Computed values

compound; symmetry; case; method; remark; surface energy σ [J m⁻²]
ordered CuTe0.5Se0.5; P-6m2, hexagonal; (11-20) facet, film thickness 10.1 Å; GGA-PBE; -; 0.21
Mg3P2; Pn-3m, cubic; (111) facet, film thickness 3.5 Å; revPBE+D3; doubtful: it includes the strain energy of another functional's geometry; 0.84
Fe2CoNiB2; Fmm2; (110) surface, 3.5 Å film; PET-OMat-S (machine-learned potential); -; 2.41
FeB-type TiSi; Pnma; (100) surface, 13.1 Å film; PET-MAD-S 1.6 (machine-learned potential); -; 2.66
Hg2In; I4/mmm; (100) surface, 9.2 Å film; PBE+D3; -; 0.52
alpha-PbO2-type GeO2; Pbcn; (010) surface, 10.8 Å film; GGA-PBE; -; 1.22
Ge6SiC; P3m1; (11-20) surface, 5.7 Å film; r²SCAN; doubtful: it includes the strain energy of another functional's geometry; 0.88
ordered Nb0.5Ta0.5C; P4/mmm, tetragonal; (110) facet, film thickness 11.1 Å; GGA-PBE; -; 1.59